According to r2SCAN, Mg2CdZnS4 [P-4m2] has an electron effective mass of 0.24 m_e.